First-principles data

Calculations on a neutral vacancy on the Ga sublattice (5-fold site) in tetragonal Ga6Sr [No. 123] (28 atoms per supercell) with DFT-HSE06 yield a near-Fermi-level density of states (DOS, window half-width ≈ 0.4 eV) of 0.268 states/eV per atom.